When the Ti_Al–P_Al defect pair in aluminum in Fm-3m, cubic (108-site supercell, 4.18 Å apart, on lattice sites 3.99 Å apart, sharing 4 host neighbours) is calculated with RPBE on rescaled r2SCAN geometries (remark: the same calculation in r2SCAN missed its lab check on indium's pairs in Cu and Ag; takes r2SCAN's k-mesh correction, which is too large for this functional), the pair binding energy (positive when binding is favorable) is 0.102 eV.
We ran RPBE on rescaled r2SCAN geometries on the Si-C pair (Si on Cu's site and interstitial C) in Cu in Fm-3m (108-site supercell, 1.84 Å apart, sharing no host neighbours, C beside 5 Cu) (remark: not checked against measurements) and found that its pair binding energy (positive when binding is favorable) is 0.181 eV.
We ran HSE06+rVV10 on r2SCAN+rVV10 geometries on one Mo atom on free-standing pristine monolayer 1T-TiS2 (remark: the same calculation in r2SCAN+rVV10 missed its lab check) and found that its E_ads at the most favorable site, referenced to the isolated atom, positive for binding is 4.38 eV and its transition-state energy relative to the isolated atom, for passage through the sheet is -2.54 eV.
We ran r2SCAN+rVV10 on a single Pb adatom on free-standing graphene containing a reconstructed V2(555-777) divacancy (remark: this method missed its lab check) and found that its E_ads at the most favorable site, referenced to the isolated atom, positive for binding is 2.19 eV, its transition-state energy relative to the isolated atom, for passage through the sheet is 6.37 eV, its energy of the Pb atom at its global minimum site, bulk Pb as reference is 0.92 eV, its energy relative to bulk Pb at the transition state for passing through is 9.47 eV, its most favourable site energy, adatom on the perfect sheet taken as zero is -1.71 eV and its saddle-point energy for permeation through the sheet, relative to an adatom on the pristine sheet is 6.84 eV.
We ran RPBE on r2SCAN+rVV10 geometries on one Ca atom on a freestanding ML h-BN membrane with a tetra-vacancy (B site and its three nearest-neighbour sites empty) (remark: the same calculation in r2SCAN+rVV10 missed its lab check) and found that its E_ads at the most favorable site, referenced to the isolated atom, positive for binding is 0.64 eV, its transition-state energy relative to the isolated atom, for passage through the sheet is -0.09 eV, its most favourable site energy, adatom on the perfect sheet taken as zero is -0.74 eV and its saddle-point energy for permeation through the sheet, relative to an adatom on the pristine sheet is -0.18 eV.
When one Sr adatom on free-standing graphene containing a V3 triple vacancy is calculated with r2SCAN+rVV10 (remark: this method missed its lab check), the E_ads at the most favorable site, referenced to the isolated atom, positive for binding is 4.64 eV, the energy of the Sr atom at its global minimum site, bulk Sr as reference is -2.66 eV and the most favourable site energy, adatom on the perfect sheet taken as zero is -3.38 eV.
We ran r2SCAN+rVV10 on single Pd atom on defective monolayer h-BN (free-standing, single N vacancy) (remark: this method missed its lab check) and found that its E_ads at the most favorable site, referenced to the isolated atom, positive for binding is 5.09 eV, its transition-state energy relative to the isolated atom, for passage through the sheet is -1.31 eV, its energy of the Pd atom at its global minimum site, bulk Pd as reference is -0.65 eV, its energy relative to bulk Pd at the transition state for passing through is 3.13 eV, its most favourable site energy, adatom on the perfect sheet taken as zero is -3.80 eV and its saddle-point energy for permeation through the sheet, relative to an adatom on the pristine sheet is -0.01 eV.
When one In atom on free-standing monolayer 1H-MoSe2 with a vacancy of one Mo and three of its Se neighbours (cut from the upper face) is calculated with r2SCAN+rVV10 (remark: this method missed its lab check), the E_ads at the most favorable site, referenced to the isolated atom, positive for binding is 2.77 eV, the transition-state energy relative to the isolated atom, for passage through the sheet is -2.32 eV, the energy of the In atom at its global minimum site, bulk In as reference is -0.12 eV, the energy relative to bulk In at the transition state for passing through is 0.33 eV, the most favourable site energy, adatom on the perfect sheet taken as zero is -1.56 eV and the saddle-point energy for permeation through the sheet, relative to an adatom on the pristine sheet is -1.11 eV.
When single Y atom on suspended single-layer 1H-MoS2 with one V_S in the top face is calculated with r2SCAN+rVV10 (remark: this method missed its lab check), the E_ads at the most favorable site, referenced to the isolated atom, positive for binding is 6.02 eV, the transition-state energy relative to the isolated atom, for passage through the sheet is 0.99 eV, the energy of the Y atom at its global minimum site, bulk Y as reference is -1.69 eV, the energy relative to bulk Y at the transition state for passing through is 5.32 eV, the most favourable site energy, adatom on the perfect sheet taken as zero is -3.38 eV and the saddle-point energy for permeation through the sheet, relative to an adatom on the pristine sheet is 3.63 eV.
We ran RPBE on r2SCAN+rVV10 geometries on Pt adatom on free-standing 1H-MoTe2 monolayer with a Mo monovacancy (remark: the same calculation in r2SCAN+rVV10 missed its lab check) and found that its E_ads at the most favorable site, referenced to the isolated atom, positive for binding is 6.46 eV and its most favourable site energy, adatom on the perfect sheet taken as zero is -3.82 eV.
When one Ta atom on suspended single-layer h-BN with a 21.8° tilt GB made of 5-7 rings, N-N bonded is calculated with rev-vdW-DF2 on r2SCAN+rVV10 geometries (remark: the same calculation in r2SCAN+rVV10 missed its lab check), the E_ads at the most favorable site, referenced to the isolated atom, positive for binding is 4.88 eV, the transition-state energy relative to the isolated atom, for passage through the sheet is -0.03 eV, the most favourable site energy, adatom on the perfect sheet taken as zero is -4.22 eV and the saddle-point energy for permeation through the sheet, relative to an adatom on the pristine sheet is 0.63 eV.
When single Co atom on suspended graphene with a one-ring pore (six C atoms removed) and N substituted at its 6 rim sites is calculated with HSE06+rVV10 on r2SCAN+rVV10 geometries (remark: the same calculation in r2SCAN+rVV10 missed its lab check), the E_ads at the most favorable site, referenced to the isolated atom, positive for binding is 3.85 eV and the most favourable site energy, adatom on the perfect sheet taken as zero is -3.58 eV.